First-principles data

a test of r²SCAN+U's magnetic order (no splitting calculated) gives Ni2IrO4 (space group Immm) (remark: not an altermagnet) an average altermagnetic spin splitting (HSE06) of 0.000 eV. a test of r²SCAN+U's magnetic order (no splitting calculated) predicts that FeO (space group C2/c) has an average altermagnetic spin splitting (HSE06) of 0.000 eV.